DFT results

Q: What does DFT (PBEsol) give for trigonal YInN$_{2}$ (space group P-3m1, no. 164) (under 2 GPa pressure)?
A: The volume change is -1.123 %.

Task: estimate the DFT (PBEsol) result for La2RuAlO6 (space group P4/mmm) (at 6 GPa).
Answer: volume change -2.654 %

Q: What does r2SCAN meta-GGA give for CoPt2NiSi2 (space group R3m) (at 3 GPa)?
A: The volume change is -1.492 %.

Q: What does r2SCAN meta-GGA give for Hf3SnO8 (space group P-4m2) (at 4 GPa)?
A: The volume change is -1.998 %.

Q: What does DFT-LDA give for trigonal PbCdTe$_{2}$ (space group P3m1, no. 156) (under 1 GPa pressure)?
A: The volume change is -2.818 %.

Task: estimate the DFT (PBEsol) result for rhombohedral Ta$_{3}$WC$_{4}$ (space group R-3m, no. 166) (under 20 GPa pressure).
Answer: volume change -4.904 %

Task: estimate the r2SCAN meta-GGA result for tetragonal HfTiO$_{4}$ (space group P-4m2, no. 115) (under 12 GPa pressure).
Answer: volume change -5.391 %

Q: What does DFT (PBE) give for tetragonal GeBiGaSe$_{4}$ (space group I-4m2, no. 119) (under 3 GPa pressure)?
A: The volume change is -5.339 %.

Q: What does DFT (PBE) give for Li4AgBr5 (space group I4/mmm) (at 2 GPa)?
A: The volume change is -5.944 %.

Task: estimate the DFT (PBEsol) result for BaPbH6 (space group R-3m) (at 8 GPa).
Answer: volume change -15.26 %

Task: estimate the DFT (PBE) result for hexagonal Ti$_{6}$GaBSb (space group P-6, no. 174) (under 4 GPa pressure).
Answer: volume change -2.909 %

Q: What does DFT (PBE) give for hexagonal LiZn$_{3}$B (space group P6/mmm, no. 191) (under 12 GPa pressure)?
A: The volume change is -12.57 %.

Q: What does r2SCAN meta-GGA give for Ti3TaNb4Ru8 (space group P4mm) (at 8 GPa)?
A: The volume change is -3.074 %.

Q: What does PBE+D3(BJ) give for Mo2ReS6 (space group P3m1) (at p = 2 GPa)?
A: The volume change is -3.664 %.

Task: estimate the DFT (PBEsol) result for rhombohedral Li$_{2}$TaNbO$_{6}$ (space group R3, no. 146) (under 6 GPa pressure).
Answer: volume change -4.302 %

Q: What does r2SCAN meta-GGA give for hexagonal La$_{2}$SnN$_{2}$S$_{2}$ (space group P-6m2, no. 187) (under 2 GPa pressure)?
A: The volume change is -2.092 %.

Task: estimate the r2SCAN meta-GGA result for W5Mo2N7 (space group P-6m2) (at 6 GPa).
Answer: volume change -1.525 %

Task: estimate the r2SCAN meta-GGA result for hexagonal Ru$_{9}$Pt (space group P-6m2, no. 187) (under 4.5 GPa pressure).
Answer: volume change -1.325 %

Task: estimate the DFT (PBE) result for Ga2AlN3 (space group P3m1) (at 6 GPa).
Answer: volume change -3.091 %

Task: estimate the r²SCAN+rVV10 result for Ca2SnGeF8 (space group P4mm) (at 1 GPa).
Answer: volume change -2.436 %

Q: What does r2SCAN meta-GGA give for rhombohedral TiTa$_{2}$NbN$_{4}$ (space group R3m, no. 160) (under 6 GPa pressure)?
A: The volume change is -1.754 %.

Q: What does rev-vdW-DF2 give for trigonal ReNbTe$_{4}$ (space group P3m1, no. 156) (under 6 GPa pressure)?
A: The volume change is -11.47 %.

Task: estimate the DFT (PBEsol) result for TiTaNbN3 (space group P3m1) (at 5 GPa).
Answer: volume change -1.478 %

Q: What does DFT (PBEsol) give for rhombohedral CaAl$_{2}$HfO$_{6}$ (space group R32, no. 155) (under 3 GPa pressure)?
A: The volume change is -1.483 %.

Q: What does DFT (PBEsol) give for hexagonal K$_{5}$AgTe$_{3}$ (space group P-62m, no. 189) (under 0.5 GPa pressure)?
A: The volume change is -4.397 %.

Q: What does r2SCAN meta-GGA give for trigonal SnGeSi$_{2}$O$_{8}$ (space group P3, no. 143) (under 2 GPa pressure)?
A: The volume change is -4.956 %.

Task: estimate the rev-vdW-DF2 result for trigonal Ge$_{2}$ScGaS$_{5}$ (space group P3m1, no. 156) (under 2 GPa pressure).
Answer: volume change -3.617 %

Q: What does DFT (PBEsol) give for hexagonal PdNi$_{2}$ (space group P6$_{3}$/mmc, no. 194) (under 5 GPa pressure)?
A: The volume change is -2.366 %.

Q: What does r2SCAN meta-GGA give for InGaAl2N4 (space group #187) (at p = 4 GPa)?
A: The volume change is -2.165 %.

Q: What does r2SCAN meta-GGA give for trigonal InGa$_{2}$BN$_{4}$ (space group P3m1, no. 156) (under 12 GPa pressure)?
A: The volume change is -5.569 %.

Task: estimate the DFT (PBE) result for hexagonal Ba$_{2}$CuS$_{3}$ (space group P-6, no. 174) (under 1.5 GPa pressure).
Answer: volume change -4.655 %

Task: estimate the DFT (PBE) result for rhombohedral Sc$_{4}$YAl$_{2}$N$_{7}$ (space group R3m, no. 160) (under 16 GPa pressure).
Answer: volume change -6.725 %